Calculated properties

[r2SCAN] Zr2Cu7 (C2/m): formation energy = -0.17 eV per atom